At the non-SCC DFTB (tight binding) level, α-quartz SiO2 (space group P3_221, #154) shows a structural energy difference relative to the C2/c form of 1.21 meV atom⁻¹.

At the PBE+D3 level, SbO2 (space group I4_1/amd, #141) (remark: doubtful: it includes the strain energy of another functional's geometry) shows a structural energy difference relative to the C2/c form of 203.2 meV atom⁻¹.